Relaxed structures from a DFT study of interstitial Ni at the Si core of the Frank partial of vacancy type in SiC (P63mc)

They can include metastable forms and reference structures, such as a clean host or a free molecule. Learned potentials proposed many of the starting structures, and made any amorphous part.

The defect in the dipole's cell (C360NiSi360, charge +2), relaxed in r2SCAN:
721
Lattice="15.9459 -19.0004 0.0069 16.0182 19.0004 0.1043 0 0 12.3107" pbc="T T T"
C 15.934 -9.072 0.032
Si 19.47 -8.435 0.049
C 21.25 -8.995 0.051
C 14.194 -6.487 0.052
C 19.478 -6.547 0.073
Si 15.98 -5.93 0.07
Si 21.23 -5.869 0.077
C 16.027 -4.059 0.107
C 21.246 -4.001 0.096
C 10.707 -3.706 0.072
Si 17.79 -3.438 0.113
Si 12.549 -3.338 0.107
C 8.99 2.871 0.118
C 10.688 5.608 0.116
Si 7.114 5.75 0.065
C 16.01 5.931 0.125
C 21.275 5.852 0.108
Si 12.46 6.377 0.12
Si 17.77 6.572 0.117
C 7.125 7.655 0.064
C 12.467 8.255 0.097
C 17.768 8.464 0.091
Si 10.659 8.68 0.086
Si 15.992 9.077 0.091
C 10.66 10.563 0.064
C 17.869 -1.565 0.154
C 12.688 -1.511 0.191
Si 10.985 -0.871 0.249
Si 16.13 -0.935 0.165
Si 21.322 -0.912 0.163
C 16.124 0.93 0.196
Si 14.391 1.552 0.21
Si 19.531 1.555 0.226
C 14.294 3.41 0.164
C 19.49 3.423 0.159
Si 10.738 3.755 0.154
Si 21.245 3.993 0.151
Si 16.033 4.058 0.155
C 11.044 0.917 0.295
C 21.267 0.917 0.307
Si 9.236 1.046 0.398
Si 6.331 0.248 1.221
C 4.489 -0.355 1.348
C 7.996 -3.323 1.401
C 2.628 -2.9 1.442
Si 4.455 -2.308 1.416
Si 0.79 0.329 1.424
C 25.256 0.461 1.352
C 16.782 -16.75 1.468
C 18.616 -14.198 1.519
C 13.232 -14.032 1.5
Si 15.031 -13.483 1.513
Si 20.402 -13.515 1.546
C 15.04 -11.567 1.542
C 9.729 -11.094 1.518
Si 13.285 -10.819 1.537
C 7.943 -8.385 1.501
Si 11.513 -8.146 1.539
C 6.163 -5.675 1.475
Si 7.968 -5.231 1.459
Si 24.209 -1.101 1.549
C 30.893 -0.304 1.535
Si 27.198 0.576 1.505
C 6.347 2.288 1.475
Si 2.661 2.883 1.468
C 20.4 -11.587 1.573
Si 18.605 -10.995 1.561
C 18.596 -9.096 1.581
C 13.264 -8.928 1.555
C 23.922 -8.747 1.6
Si 16.827 -8.456 1.578
Si 22.114 -8.308 1.596
C 16.841 -6.567 1.605
C 22.114 -6.438 1.611
C 11.518 -6.263 1.558
Si 18.606 -5.938 1.616
Si 13.338 -5.832 1.593
Si 23.859 -5.716 1.603
C 18.641 -4.065 1.645
C 13.396 -3.982 1.641
C 23.836 -3.892 1.599
Si 20.387 -3.407 1.647
Si 9.812 -3.02 1.614
Si 25.483 -2.989 1.609
C 29.119 -2.94 1.574
C 27.363 2.54 1.569
Si 29.19 3.037 1.577
Si 8.034 3.315 1.63
Si 23.873 3.81 1.587
C 8.027 5.219 1.617
C 23.931 5.652 1.592
Si 25.752 6.011 1.603
Si 9.777 6.1 1.646
Si 20.414 6.51 1.645
C 9.795 7.982 1.628
Si 7.98 8.374 1.605
C 15.123 8.423 1.635
C 20.417 8.392 1.622
Si 23.992 8.725 1.609
Si 13.33 8.94 1.631
Si 18.655 9.077 1.626
C 13.318 10.841 1.607
C 18.641 10.977 1.606
Si 11.51 11.291 1.601
Si 22.2 11.414 1.602
Si 16.858 11.632 1.603
C 11.494 13.214 1.587
C 16.841 13.556 1.581
Si 13.223 14.075 1.582
Si 18.638 14.172 1.575
Si 14.983 16.757 1.554
Si 15.181 -3.419 1.653
C 15.275 -1.554 1.702
C 20.476 -1.546 1.694
Si 13.551 -0.915 1.728
Si 18.72 -0.936 1.701
Si 16.956 1.564 1.735
C 11.679 3.322 1.706
C 16.895 3.439 1.698
C 22.091 3.36 1.693
Si 13.413 3.993 1.698
Si 18.64 4.058 1.694
C 13.372 5.842 1.663
C 18.64 5.932 1.66
Si 15.127 6.537 1.659
C 9.934 -1.181 1.819
C 13.568 0.927 1.758
C 18.692 0.928 1.755
Si 11.834 1.511 1.809
Si 22.16 1.516 1.882
C 8.763 -0.102 2.064
C 7.301 -0.569 2.578
Si 24.474 1.279 2.85
Si 7.177 -2.523 2.895
Si 3.559 0.311 2.919
C 14.04 -16.688 3.004
Si 15.873 -16.092 3.013
C 15.912 -14.17 3.046
Si 12.381 -13.292 3.045
Si 8.846 -7.851 3.04
C 8.832 -5.95 3.017
Si 5.311 -4.951 3.006
C 5.344 -3.002 2.965
C 1.717 -0.323 2.954
C 28.061 -0.262 3.041
C 3.584 2.24 2.998
Si 5.397 2.915 3.024
Si 17.71 -13.552 3.061
C 17.715 -11.635 3.093
C 12.382 -11.381 3.071
Si 15.94 -10.967 3.087
Si 21.261 -10.884 3.121
Si 10.636 -10.566 3.061
C 15.934 -9.072 3.109
C 21.25 -8.997 3.129
C 10.599 -8.675 3.071
Si 14.177 -8.365 3.102
Si 19.47 -8.435 3.127
Si 24.796 -8.043 3.14
C 14.194 -6.487 3.129
C 24.798 -6.17 3.137
Si 15.98 -5.93 3.148
Si 10.66 -5.575 3.097
Si 26.519 -5.273 3.135
C 10.707 -3.706 3.15
Si 22.982 -3.319 3.143
C 26.492 -3.337 3.128
Si 28.156 -2.329 3.1
C 23.149 -1.422 3.119
Si 29.964 0.362 3.073
C 24.695 3.096 3.101
Si 26.54 3.338 3.119
C 5.381 4.872 3.078
C 26.599 5.254 3.137
Si 7.114 5.75 3.143
Si 23.072 6.334 3.143
C 7.125 7.654 3.141
C 23.075 8.207 3.147
C 10.661 10.562 3.141
C 21.302 10.847 3.143
C 15.974 10.982 3.146
Si 14.176 11.549 3.143
Si 19.537 11.586 3.141
C 14.148 13.492 3.122
C 19.527 13.507 3.118
Si 15.93 14.187 3.117
C 15.905 16.118 3.095
Si 17.729 16.751 3.083
C 19.478 -6.547 3.151
Si 21.231 -5.868 3.154
C 16.027 -4.059 3.185
C 21.248 -4.001 3.175
Si 17.79 -3.438 3.191
Si 12.549 -3.338 3.184
C 17.867 -1.565 3.234
Si 16.13 -0.935 3.243
Si 21.35 -0.913 3.235
C 8.99 2.871 3.195
C 14.294 3.41 3.242
C 19.492 3.422 3.237
Si 10.738 3.754 3.232
Si 21.246 3.993 3.228
Si 16.033 4.058 3.233
C 10.689 5.608 3.194
C 16.01 5.931 3.202
C 21.275 5.852 3.186
Si 12.46 6.377 3.197
Si 17.77 6.572 3.195
C 12.467 8.254 3.174
C 17.768 8.464 3.169
Si 10.659 8.68 3.164
Si 21.32 8.957 3.157
Si 15.992 9.078 3.169
C 12.688 -1.511 3.269
Si 10.985 -0.871 3.327
C 16.124 0.93 3.274
Si 14.391 1.552 3.288
Si 19.536 1.553 3.303
C 11.044 0.917 3.373
C 21.275 0.916 3.384
Si 9.236 1.046 3.476
Si 6.331 0.248 4.298
C 4.489 -0.355 4.425
C 25.259 0.459 4.43
C 16.781 -16.751 4.545
Si 7.968 -5.231 4.537
C 7.996 -3.323 4.479
C 2.627 -2.9 4.52
Si 4.454 -2.308 4.494
Si 0.788 0.328 4.502
Si 2.66 2.883 4.546
C 18.616 -14.198 4.596
C 13.231 -14.035 4.577
Si 15.03 -13.484 4.59
Si 20.402 -13.515 4.624
C 15.04 -11.568 4.62
C 9.729 -11.095 4.596
Si 18.605 -10.995 4.639
Si 13.284 -10.819 4.614
C 13.264 -8.928 4.633
C 7.943 -8.385 4.579
Si 11.513 -8.146 4.617
C 11.518 -6.263 4.636
C 6.163 -5.675 4.553
C 29.108 -2.931 4.641
Si 24.227 -1.104 4.624
C 30.893 -0.304 4.612
Si 27.187 0.537 4.56
C 6.347 2.288 4.552
C 27.364 2.524 4.641
Si 14.972 16.757 4.63
C 20.399 -11.588 4.651
C 18.596 -9.096 4.659
C 23.923 -8.748 4.677
Si 16.827 -8.456 4.655
Si 22.115 -8.307 4.673
C 16.842 -6.567 4.683
C 22.116 -6.438 4.688
Si 18.606 -5.938 4.693
Si 13.338 -5.833 4.671
Si 23.862 -5.714 4.678
C 18.643 -4.064 4.723
C 13.396 -3.982 4.719
C 23.841 -3.893 4.676
Si 15.181 -3.419 4.73
Si 20.39 -3.406 4.722
Si 9.812 -3.02 4.692
Si 25.494 -2.978 4.671
Si 29.187 3.032 4.653
Si 8.034 3.315 4.707
Si 23.874 3.805 4.662
C 8.027 5.219 4.695
C 23.931 5.649 4.669
C 13.372 5.842 4.741
C 18.64 5.932 4.738
Si 25.752 6.01 4.681
Si 9.777 6.1 4.724
Si 15.127 6.537 4.737
Si 20.414 6.51 4.723
C 9.795 7.981 4.705
Si 7.98 8.374 4.682
C 15.123 8.423 4.712
C 20.417 8.391 4.7
Si 23.992 8.725 4.687
Si 13.33 8.94 4.709
Si 18.655 9.077 4.703
C 13.319 10.841 4.684
C 18.641 10.977 4.683
Si 11.511 11.295 4.677
Si 22.2 11.414 4.679
Si 16.858 11.633 4.681
C 11.496 13.212 4.662
C 16.841 13.556 4.659
Si 13.217 14.087 4.656
Si 18.638 14.173 4.652
C 15.275 -1.554 4.78
C 20.488 -1.545 4.767
Si 13.551 -0.915 4.806
Si 18.728 -0.937 4.776
C 13.568 0.926 4.836
C 18.695 0.927 4.832
Si 16.958 1.563 4.812
C 11.679 3.322 4.783
C 16.895 3.439 4.775
C 22.091 3.36 4.771
Si 13.413 3.993 4.775
Si 18.641 4.057 4.771
C 9.933 -1.181 4.897
Si 11.834 1.511 4.887
Si 22.164 1.516 4.961
C 8.763 -0.102 5.142
C 7.301 -0.569 5.655
Si 24.476 1.277 5.913
C 5.344 -3.002 6.043
Si 7.177 -2.523 5.972
C 1.718 -0.323 6.03
Si 3.559 0.311 5.996
C 14.04 -16.689 6.081
Si 15.872 -16.093 6.09
C 15.912 -14.17 6.124
Si 17.71 -13.552 6.139
Si 12.381 -13.293 6.121
C 12.382 -11.381 6.148
Si 10.636 -10.566 6.138
C 10.599 -8.675 6.149
Si 8.846 -7.851 6.117
C 8.832 -5.95 6.094
Si 5.311 -4.951 6.084
C 28.061 -0.267 6.115
Si 29.963 0.36 6.148
C 3.584 2.24 6.075
Si 5.397 2.915 6.101
C 17.715 -11.635 6.171
Si 15.94 -10.967 6.165
Si 21.262 -10.884 6.198
C 15.934 -9.072 6.187
C 21.25 -8.997 6.207
Si 14.177 -8.365 6.179
Si 19.47 -8.435 6.204
Si 24.797 -8.044 6.216
C 14.194 -6.487 6.207
C 19.478 -6.547 6.228
C 24.799 -6.171 6.215
Si 15.98 -5.93 6.225
Si 21.231 -5.868 6.23
Si 10.66 -5.575 6.174
Si 26.521 -5.275 6.206
C 10.707 -3.706 6.227
Si 22.984 -3.319 6.212
C 26.494 -3.343 6.2
Si 28.158 -2.332 6.176
C 23.154 -1.422 6.195
C 24.698 3.093 6.178
Si 26.543 3.332 6.189
C 5.381 4.872 6.155
C 26.6 5.251 6.213
Si 7.114 5.749 6.22
Si 23.073 6.33 6.22
C 7.125 7.654 6.219
C 23.076 8.204 6.225
C 17.768 8.464 6.247
Si 10.659 8.679 6.24
Si 21.32 8.956 6.234
Si 15.992 9.078 6.246
C 10.662 10.561 6.217
C 21.302 10.847 6.221
C 15.974 10.982 6.223
Si 14.176 11.551 6.218
Si 19.537 11.585 6.218
C 14.147 13.495 6.197
C 19.527 13.507 6.196
Si 15.929 14.188 6.193
C 15.902 16.119 6.171
Si 17.727 16.751 6.16
C 16.028 -4.059 6.263
C 21.249 -4.001 6.251
Si 17.791 -3.439 6.268
Si 12.548 -3.338 6.262
C 17.872 -1.565 6.31
C 12.688 -1.511 6.346
Si 16.132 -0.935 6.32
Si 21.355 -0.914 6.309
C 8.989 2.871 6.273
C 14.294 3.41 6.319
C 19.492 3.421 6.315
Si 10.738 3.754 6.309
Si 21.247 3.992 6.305
Si 16.034 4.058 6.31
C 10.688 5.607 6.271
C 16.01 5.93 6.28
C 21.275 5.851 6.264
Si 12.46 6.377 6.275
Si 17.77 6.572 6.272
C 12.467 8.253 6.252
Si 10.985 -0.871 6.404
C 16.125 0.93 6.351
Si 14.392 1.552 6.365
Si 19.537 1.552 6.38
C 11.044 0.917 6.451
C 21.275 0.914 6.461
Si 9.236 1.046 6.553
Si 6.331 0.248 7.376
C 4.489 -0.355 7.503
C 25.266 0.456 7.507
C 16.782 -16.75 7.623
C 6.163 -5.675 7.63
Si 7.968 -5.231 7.614
C 7.996 -3.323 7.556
C 2.628 -2.9 7.596
Si 4.455 -2.308 7.571
Si 0.79 0.328 7.577
Si 27.194 0.542 7.626
C 6.347 2.288 7.63
Si 2.661 2.883 7.623
C 18.616 -14.198 7.674
C 13.232 -14.034 7.655
Si 15.03 -13.484 7.667
Si 20.403 -13.515 7.701
C 15.04 -11.567 7.698
C 20.4 -11.587 7.728
C 9.728 -11.095 7.673
Si 18.605 -10.995 7.716
Si 13.284 -10.819 7.691
C 18.596 -9.096 7.736
C 13.264 -8.928 7.711
Si 16.827 -8.456 7.733
C 7.943 -8.385 7.656
Si 11.513 -8.146 7.694
C 11.518 -6.263 7.713
Si 13.338 -5.832 7.748
Si 25.493 -2.988 7.732
C 29.108 -2.93 7.722
Si 24.236 -1.107 7.693
C 30.898 -0.303 7.688
C 27.366 2.527 7.716
Si 29.189 3.034 7.728
Si 23.876 3.798 7.738
C 23.932 5.644 7.748
C 11.5 13.205 7.734
C 16.841 13.556 7.735
Si 13.219 14.086 7.732
Si 18.638 14.172 7.729
Si 14.974 16.757 7.706
C 23.922 -8.748 7.754
Si 22.115 -8.308 7.75
C 16.842 -6.567 7.761
C 22.115 -6.439 7.766
Si 18.607 -5.938 7.77
Si 23.86 -5.717 7.752
C 18.643 -4.064 7.8
C 13.396 -3.982 7.796
C 23.839 -3.894 7.751
Si 15.181 -3.419 7.808
Si 20.39 -3.407 7.797
Si 9.812 -3.02 7.77
C 20.491 -1.546 7.843
Si 8.034 3.315 7.785
C 22.092 3.357 7.849
Si 18.641 4.057 7.848
C 8.027 5.219 7.772
C 13.372 5.842 7.819
C 18.64 5.932 7.815
Si 25.752 6.009 7.755
Si 9.777 6.1 7.801
Si 15.127 6.537 7.814
Si 20.413 6.51 7.8
C 9.795 7.981 7.782
Si 7.98 8.374 7.759
C 15.124 8.422 7.79
C 20.416 8.391 7.778
Si 23.992 8.725 7.764
Si 13.331 8.939 7.785
Si 18.655 9.077 7.781
C 13.32 10.838 7.761
C 18.641 10.977 7.761
Si 11.513 11.289 7.751
Si 22.2 11.414 7.757
Si 16.858 11.632 7.758
C 15.275 -1.554 7.856
Si 13.551 -0.915 7.883
Si 18.728 -0.937 7.852
C 13.568 0.926 7.914
C 18.696 0.927 7.909
Si 16.958 1.563 7.889
C 11.679 3.322 7.861
C 16.895 3.438 7.853
Si 13.413 3.992 7.853
C 9.933 -1.181 7.974
Si 11.834 1.511 7.964
Si 22.16 1.514 8.037
C 8.763 -0.102 8.22
C 7.301 -0.569 8.733
Si 7.176 -2.523 9.05
Si 24.475 1.267 8.979
C 5.344 -3.002 9.12
C 1.718 -0.323 9.108
Si 3.559 0.311 9.074
C 14.043 -16.685 9.158
Si 15.875 -16.091 9.167
C 15.913 -14.169 9.201
Si 17.711 -13.552 9.216
Si 12.381 -13.291 9.198
C 17.716 -11.635 9.248
C 12.382 -11.38 9.226
Si 15.941 -10.966 9.242
Si 10.635 -10.566 9.215
C 10.599 -8.675 9.226
Si 8.846 -7.851 9.195
C 8.832 -5.95 9.172
Si 5.311 -4.951 9.161
C 28.076 -0.249 9.183
Si 29.974 0.366 9.219
C 3.584 2.24 9.153
Si 5.397 2.915 9.179
C 5.381 4.872 9.233
C 15.907 16.118 9.246
Si 17.73 16.751 9.236
Si 21.262 -10.884 9.276
C 15.934 -9.072 9.264
C 21.25 -8.996 9.285
Si 14.177 -8.365 9.257
Si 19.47 -8.435 9.282
Si 24.795 -8.046 9.294
C 14.194 -6.487 9.285
C 19.478 -6.547 9.306
C 24.796 -6.171 9.292
Si 15.98 -5.93 9.303
Si 21.231 -5.869 9.307
Si 10.66 -5.574 9.252
Si 26.524 -5.296 9.273
C 16.028 -4.059 9.34
C 21.248 -4 9.33
C 10.707 -3.706 9.305
Si 17.79 -3.439 9.345
C 26.494 -3.361 9.258
Si 12.549 -3.338 9.34
Si 22.98 -3.324 9.282
Si 28.159 -2.329 9.256
C 23.159 -1.429 9.271
C 24.701 3.081 9.261
Si 26.543 3.34 9.26
C 26.599 5.254 9.289
C 10.688 5.608 9.349
Si 7.114 5.749 9.298
C 21.275 5.851 9.341
Si 23.072 6.332 9.296
Si 17.77 6.572 9.35
C 7.125 7.654 9.296
C 23.075 8.205 9.301
C 12.467 8.254 9.329
C 17.768 8.464 9.324
Si 10.659 8.68 9.318
Si 21.32 8.956 9.312
Si 15.992 9.077 9.324
C 10.661 10.562 9.295
C 21.302 10.847 9.298
C 15.975 10.981 9.301
Si 14.177 11.547 9.294
Si 19.537 11.585 9.296
C 14.149 13.489 9.272
C 19.527 13.507 9.273
Si 15.931 14.186 9.27
C 17.869 -1.565 9.385
C 12.688 -1.511 9.424
Si 16.13 -0.935 9.397
Si 21.345 -0.916 9.389
C 16.125 0.93 9.429
Si 14.392 1.552 9.442
C 8.989 2.871 9.351
C 14.294 3.41 9.397
C 19.492 3.421 9.392
Si 10.738 3.754 9.387
Si 21.246 3.992 9.382
Si 16.033 4.058 9.388
C 16.01 5.93 9.358
Si 12.46 6.377 9.352
Si 10.985 -0.871 9.482
C 11.044 0.917 9.528
C 21.275 0.912 9.538
Si 19.535 1.552 9.458
Si 9.236 1.046 9.631
Si 6.331 0.248 10.454
C 7.996 -3.323 10.634
Si 4.455 -2.308 10.649
C 4.49 -0.355 10.581
C 25.26 0.451 10.627
C 16.782 -16.75 10.701
C 13.234 -14.03 10.733
Si 15.032 -13.481 10.745
C 7.943 -8.385 10.733
C 6.163 -5.675 10.708
Si 7.968 -5.231 10.692
C 2.628 -2.9 10.675
Si 0.791 0.328 10.656
Si 27.242 0.602 10.679
C 6.347 2.288 10.708
Si 2.661 2.883 10.701
C 18.616 -14.198 10.752
Si 20.403 -13.515 10.779
C 15.041 -11.566 10.775
C 20.4 -11.587 10.806
C 9.729 -11.095 10.751
Si 18.605 -10.995 10.794
Si 13.285 -10.819 10.769
C 18.596 -9.096 10.814
C 13.264 -8.928 10.788
C 23.922 -8.748 10.832
Si 16.827 -8.456 10.81
Si 22.115 -8.307 10.828
Si 11.513 -8.146 10.772
C 16.841 -6.567 10.838
C 22.116 -6.434 10.844
C 11.518 -6.263 10.791
Si 18.606 -5.938 10.848
Si 13.338 -5.832 10.826
Si 23.861 -5.717 10.831
C 23.837 -3.878 10.831
Si 25.51 -3.066 10.781
Si 9.812 -3.02 10.847
C 29.127 -2.948 10.786
Si 24.126 -1.072 10.811
C 30.893 -0.306 10.766
C 27.367 2.55 10.789
Si 29.197 3.042 10.805
Si 23.874 3.805 10.815
C 8.027 5.22 10.85
C 23.931 5.648 10.823
Si 25.752 6.01 10.834
Si 7.98 8.373 10.837
Si 23.992 8.725 10.842
C 13.319 10.84 10.839
C 18.641 10.977 10.839
Si 11.511 11.289 10.832
Si 22.2 11.414 10.835
Si 16.858 11.632 10.836
C 11.495 13.211 10.817
C 16.841 13.556 10.814
Si 13.226 14.071 10.806
Si 18.638 14.172 10.807
Si 14.986 16.754 10.781
C 18.642 -4.065 10.878
C 13.396 -3.982 10.874
Si 15.181 -3.419 10.885
Si 20.387 -3.407 10.877
C 15.275 -1.554 10.934
C 20.481 -1.546 10.92
Si 18.721 -0.937 10.929
Si 8.034 3.315 10.863
C 11.679 3.322 10.938
C 16.895 3.439 10.931
C 22.09 3.36 10.926
Si 13.413 3.993 10.931
Si 18.64 4.058 10.926
C 13.372 5.842 10.897
C 18.64 5.932 10.892
Si 9.777 6.1 10.879
Si 15.127 6.537 10.892
Si 20.413 6.51 10.878
C 9.795 7.982 10.86
C 15.123 8.423 10.867
C 20.417 8.391 10.855
Si 13.33 8.939 10.863
Si 18.655 9.077 10.859
Si 13.551 -0.915 10.961
C 13.568 0.927 10.991
C 18.694 0.927 10.987
Si 11.834 1.511 11.042
Si 16.957 1.564 10.967
C 9.934 -1.181 11.052
Si 22.152 1.518 11.117
C 8.763 -0.102 11.297
Ni 26.23 -1.237 11.806
C 7.301 -0.569 11.811
Si 7.177 -2.523 12.128
Si 24.466 1.301 12.094
C 14.039 -16.688 12.236
Si 15.875 -16.092 12.246
C 8.832 -5.95 12.25
Si 5.311 -4.951 12.239
C 5.344 -3.002 12.198
C 1.718 -0.323 12.186
Si 3.559 0.311 12.152
C 3.585 2.24 12.231
C 15.912 -14.169 12.279
Si 17.711 -13.552 12.294
Si 12.382 -13.29 12.277
C 17.715 -11.635 12.326
C 12.382 -11.38 12.303
Si 15.941 -10.966 12.32
Si 10.636 -10.565 12.293
C 10.599 -8.675 12.304
Si 14.176 -8.365 12.335
Si 8.846 -7.851 12.272
Si 10.66 -5.575 12.33
Si 28.214 -2.403 12.327
C 28.066 -0.197 12.28
Si 29.975 0.363 12.303
Si 5.397 2.915 12.257
C 24.697 3.107 12.336
Si 26.542 3.343 12.348
C 5.381 4.872 12.311
Si 15.931 14.186 12.349
C 15.905 16.118 12.327
Si 17.73 16.751 12.316
Si 21.261 -10.884 12.353
Si 24.794 -8.047 12.372
C 24.794 -6.17 12.37
Si 26.517 -5.301 12.365
C 26.494 -3.352 12.369
Si 22.974 -3.319 12.379
C 23.112 -1.424 12.366
C 26.601 5.255 12.369
Si 23.072 6.333 12.374
C 23.075 8.206 12.379
Si 21.32 8.957 12.39
C 21.302 10.847 12.376
C 15.974 10.981 12.379
Si 14.176 11.547 12.374
Si 19.537 11.585 12.374
C 14.148 13.491 12.354
C 19.527 13.507 12.351
